LuFeSi [Cmcm] by mBEEF -> density of states N(E) averaged over approximately E_F ± 0.2 eV 0.737 states/eV per atom, spin polarization P close to the Fermi level -4.27 %, max. atomic spin moment m_s 1.477 μB
La2Ir3GaSi4 [P-4m2] by SCAN -> density of states N(E) averaged over approximately E_F ± 0.2 eV 0.601 states/eV per atom